DFT results

Formula & Space group & Case & Functional & Remark & Surface energy per unit area [J m⁻²] \\
\hline
(1 1 0) tetragonal SrLa4Ag5 surface & P4/mmm & d_slab = 5.3 Å & r²SCAN & doubtful: the cells may differ in a second way, such as a distortion that only some of them made, so their differences needn't come from the stated change & 0.76 \\
TiNbCN & C2/m & (100) surface, 8.7 Å film & HSE & doubtful: it includes the strain energy of another functional's geometry & 1.52 \\
(11-20) rhombohedral HfTi3C2N2 surface & R3m & d_slab = 7.7 Å & HSE & doubtful: it includes the strain energy of another functional's geometry & 3.27 \\
(11-20) rhombohedral V2AlN surface & R-3m & d_slab = 8.6 Å & PET-OMat-S (machine-learned potential) & - & 2.15 \\
(10-10) hexagonal Zr3CoAl3Sn2 surface & P-62m & d_slab = 18.1 Å & HSE & doubtful: it includes the strain energy of another functional's geometry & 1.24 \\
(1 1 0) cubic CeN surface & Fm-3m & d_slab = 7.1 Å & optPBE-vdW & - & 1.70 \\
(1 0 1) tetragonal Rh3Si surface & I4/mcm & d_slab = 10.8 Å & HSE & doubtful: it includes the strain energy of another functional's geometry & 2.11 \\
(1 1 0) cubic ordered NbW0.5Mo0.5 surface & F-43m & d_slab = 4.5 Å & DFT-LDA & doubtful: it includes the strain energy of another functional's geometry & 2.86 \\
Sc2PdAu & P4/mmm & (110) surface, 9.4 Å film & r2SCAN+SOC & - & 1.27 \\
(1 0 1) tetragonal Ti5Rh4Pt surface & P4/mmm & d_slab = 11.4 Å & HSE & doubtful: it includes the strain energy of another functional's geometry & 2.10 \\
(1 0 0) orthorhombic Pb4CdS5 surface & Immm & d_slab = 8.2 Å & revTPSS & doubtful: it includes the strain energy of another functional's geometry & 0.37 \\
(1 0 1) tetragonal Zn2SiO4 surface & I-42m & d_slab = 8.1 Å & MACE-MPA-0 (machine-learned potential) & - & 0.64 \\
BaSr2Fe2O6 & I4/mmm & (101) surface, 7.6 Å film & PET-OMat-S (machine-learned potential) & not the ground state & 0.62 \\
(10-10) hexagonal Ca3NiIn3Ge2 surface & P-62m & d_slab = 6.3 Å & HSE & doubtful: it includes the strain energy of another functional's geometry & 1.03 \\
InSn3 & I4/mmm & (100) surface, 9.3 Å film & GGA-PBEsol & - & 0.45 \\
WRh2 & Pnma & (010) surface, 8.7 Å film & GGA-PBEsol & - & 2.94 \\